Simulation summary

rev-vdW-DF2 predicts that hexagonal PtGe (P63mc) has a density of states within about 0.2 eV of the Fermi energy of 0.499 states/eV per atom. DFT-PBE gives orthorhombic PdPt2Fe (Pmmm) a density of states within about 0.2 eV of the Fermi energy of 0.883 states/eV per atom, a mean Fermi speed of 3.830 10⁵ m/s, a spin polarisation in the vicinity of the Fermi level of -7.26 % and a maximum spin magnetic moment on a single atom of 3.129 μ_B. WC predicts that rhombohedral HAsTe3 (R-3) has a density of states within about 0.2 eV of the Fermi energy of 0.468 states/eV per atom. DFT-PBEsol gives trigonal MoVN2 (P3m1) (-1.5% biaxial strain in the (0001) plane, other dimensions held) a density of states within about 0.2 eV of the Fermi energy of 0.382 states/eV per atom, an E_strain of 11.42 meV/atom and an average in-plane normal stress (+ tensile, − compressive) of -13.51 GPa. DFT (LDA) predicts that hexagonal Ti2Co2SiGe (P-6m2) (on the lattice of Co2Ni2SiGe) has a density of states within about 0.2 eV of the Fermi energy of 1.234 states/eV per atom and a maximum spin magnetic moment on a single atom of 0.000 μ_B. vdW-DF-C09 predicts that cubic PtSi (P213) has a density of states within about 0.2 eV of the Fermi energy of 0.223 states/eV per atom. DFT (LDA) gives monoclinic MnBiTe3 (C2/m) a density of states within about 0.2 eV of the Fermi energy of 0.356 states/eV per atom and a maximum spin magnetic moment on a single atom of 2.753 μ_B. rev-vdW-DF2 gives Hf3ZrC4 (Cmmm) (+3% uniaxial strain along [100], other dimensions held) a density of states within about 0.2 eV of the Fermi energy of 0.141 states/eV per atom.